Ga₃As₂Se in P3̄m1, no. 164; SevenNet-l3i5 (machine-learned potential); lowest zone-center optical phonon frequency (negative if imaginary) -54.40 cm^-1
Sn₂Hg₂Se₃Te in R3m, no. 160; PET-OMat-S (machine-learned potential); lowest zone-center optical phonon frequency (negative if imaginary) 17.51 cm^-1
InSbSeTe2 in R3m; rev-vdW-DF2; lowest zone-center optical phonon frequency (negative if imaginary) 39.41 cm^-1
Ti₆Ga₂O in Fm3̄m, no. 225; PBEsol; lowest zone-center optical phonon frequency (negative if imaginary) 153.7 cm^-1